At the PBE+D3(BJ) level, a sheet of Al2SeS (two layers, turned 180°, Se over S) (remark: doubtful) shows an IP of 5.90 eV.

At the DFT-LDA level, a sheet of InGaS2 (two layers, turned 180°, S over In) (remark: doubtful) shows an IP of 6.42 eV.